First-principles data

triclinic Rb₇Th₂Se₈ (space group P1̄) / r²SCAN / bulk elastic modulus 20 GPa
trigonal HgB₂S₂ (space group P3̄m1) / r2SCAN+rVV10 / E_form -0.35 eV per atom
cubic PtInSb (space group F4̄3m) / r2SCAN+rVV10 / bulk elastic modulus 112 GPa
cubic Ba₄SnP₄ (space group P4̄3n) / r2SCAN+rVV10 / E_form -1.14 eV per atom
SnO (space group Pmn21), (120) surface / r2SCAN+rVV10 / surface energy per unit area 0.54 J/m2
orthorhombic MnSeO₄ (space group Cmcm) / HSE06 / net spin moment 0.00 μ_B/atom
Rb2K4O (space group P-6m2), (11-20) surface / r²SCAN / surface energy per unit area 0.08 J/m2
MoPt2-type CrNi₂ (space group Immm), j: 0.88, double counting: fixed, bands: r2scan, kelvin: 600 / r2SCAN+DMFT at 600 K with J = 0.88 eV and a fixed double counting, paramagnetic, with an assumed rate for phonons / DMFT-calculated dc resistivity in the PM phase at 600 K 74 μΩ·cm
Nb3S2 (space group I4/mmm) / r²SCAN / r.m.s. velocity on the Fermi surface 5.44 10⁵ m/s / Drude plasma frequency for E ∥ a 5.12 eV / plasma frequency along the b axis 5.12 eV / plasma frequency ω_p along c 2.45 eV / r2SCAN mean in-plane plasma frequency ω_p,∥ 5.12 eV
tetradymite-type Bi2Te2Se (space group R-3m) / HSE06 / computed direct gap E_g^dir 0.71 eV [measured: band gap 0.3 eV]
cubic Si₂₇As₄ (space group I4̄3m), (310) facet / r²SCAN (remark: may be polar) / surface energy per unit area 1.51 J/m2
orthorhombic ZrPdPt₂ (space group Cmcm), spin-orbit: if heavy / the Boltzmann equation for a metal (on r2SCAN's electron-phonon coupling, with PBEsol's spin-orbit correction) / ρ_ph(300 K) from r2SCAN with any SOC correction 26.83 μΩ·cm / ρ_ph(300 K) along the best-conducting direction (r2SCAN, SOC-corrected where applicable) 22.53 μΩ·cm / resistivity anisotropy ρ_max/ρ_min (r2SCAN, with any spin-orbit correction) 1.53 / electron λ_mfp(300 K) 26.8 nm / r2SCAN Drude scattering time τ of electrons at room temperature, including any SOC correction 28.7 fs / r2SCAN square-wire resistivity ρ (w = 8 nm, T = 300 K, any SOC correction included) 50.6 μΩ·cm
rhombohedral Ca₂Th₃P₄ (space group R3̄m) / r²SCAN / net spin moment 0.00 μ_B/atom
monoclinic Si₂TeS (space group Cc), temperature: 900, bands: hse06, carriers: holes, doping: 19 / r2SCAN's bands fitted to HSE06's (with spin-orbit coupling) / input bandgap (HSE06+SOC) 1.05 eV
orthorhombic AcTe₂S (space group Cmcm) / r2SCAN+rVV10, from the Fermi surface / ⟨ω_p⟩ 6.38 eV
triclinic Ca₂ScTaO₆ (space group P1̄), (100) facet / r²SCAN (remark: may be polar) / surface energy per unit area 1.46 J/m2
monoclinic PbLa₂GeW₂O₁₂ (space group C2/c), temperature: 300 / Boltzmann equation in PET-MAD, on a structure that the potential relaxed and DFT didn't / mean ratio of phonon linewidth to phonon frequency at room temperature from the Boltzmann equation with MLIP force constants 8.88 %
monoclinic In₃AsSe₃ (space group Cm) / HSE06 / HSE06 Fermi surface complexity factor for electrons 1 / smallest principal electron effective mass (HSE06) 0.10 m_e / effective mass m* of electrons along the axis of largest mass from the HSE06 hybrid functional 0.16 m_e / smallest HSE06 direct gap between the first and second conduction bands near the band edge 1.03 eV / assured electron complexity factor (HSE06) 1 / assured DOS mass m_d* for electrons from HSE06 0.12 m_e
rhombohedral HfZr₅N₈ (space group R3̄m), (011̄5) facet / r²SCAN / surface energy per unit area 1.86 J/m2
tetragonal Ca₂Pd₁₂Cd₂BN (space group P4̄m2) / r²SCAN / E_form -0.43 eV per atom
LaRh3O6 (space group Cmmm) / r²SCAN / average volume per atom 12.2 Å3/atom
SrLaFe9Pt3InSb36 (space group P3), (10-11) surface, no spin / r²SCAN (remark: may be polar) / surface energy per unit area 1.01 J/m2
hexagonal Zr₇TaN₈ (space group P6₃/mmc) / r²SCAN / modulus of elasticity in shear 170 GPa / Young modulus 422 GPa
rhombohedral Ge₄SiTe₅ (space group R3m) / r2SCAN+rVV10 / E_form 0.00 eV per atom
hexagonal Zn₃BeAl₈O₁₆ (space group P6₃mc) / r²SCAN / r2SCAN-calculated ε_inf 3.17
hexagonal VSe (space group P6₃/mmc), temperature: 300 / HSE06 / relative contribution of four-phonon processes to the scattering of heat-carrying modes at room temperature, from the Boltzmann transport equation with HSE06 10.0 % / phonon mean free path at which the normalized cumulative κ_L reaches 0.5 (BTE with HSE06, T = 300 K) 25.3 nm / κ_L enhancement of the isotopically pure crystal over natural abundance at room temperature in HSE06 6.7 %
macedonite (PbTiO₃), temperature: 300 / r²SCAN / phonon thermal conductivity κ_ph in the direction where it is highest, from the Boltzmann equation with r2SCAN at room temperature 6.63 W/(m K) / Tr(κ_L)/3 of the isotopically pure material at room temperature (BTE, r2SCAN functional) 5.75 W/(m K) / four-phonon contribution to the total scattering rate of heat-carrying phonons at room temperature (BTE, r2SCAN) 15.6 % / phonon mean free path at which the normalized cumulative κ_L reaches 0.5 (BTE with r2SCAN, T = 300 K) 25.8 nm / r2SCAN phonon thermal conductivity in the a direction at room temperature from Boltzmann transport theory 6.63 W/(m K) / lattice thermal conductivity along the b axis at room temperature (BTE, r2SCAN) 6.63 W/(m K) [measured: thermal conductivity 2 W/(m K) (single crystal)]
monoclinic Cs₈Mg₃Zn₉Te₁₆ (space group P2) / r²SCAN / E_form -0.96 eV per atom
monoclinic CaV₂O₆ (space group C2/c), temperature: 300 / Boltzmann equation in the hybrid HSE06 / directionally averaged HSE06 κ_L at room temperature 2.17 W/(m K) / phonon thermal conductivity κ_ph in the direction where it is lowest, from the Boltzmann equation with HSE06 at room temperature 1.51 W/(m K) / lattice thermal conductivity anisotropy ratio κ_max/κ_min at room temperature (BTE, HSE06) 2.27 / mean frequency-normalised phonon linewidth at room temperature from HSE06 Boltzmann transport 3.98 % / relative coherence contribution to the lattice thermal conductivity at room temperature (BTE, HSE06) 17.28 %
monoclinic TlBaLaSc₂Se₂S₄ (space group Cc), (010) facet / r²SCAN / ionization energy 4.61 eV
LaHfTaO6 (space group Pna21) / r²SCAN / average volume per atom 13.4 Å3/atom
orthorhombic Ca₂La₂Ag₂Se₃S₃ (space group Pmn2₁), (011) facet / r²SCAN / surface energy per unit area 0.55 J/m2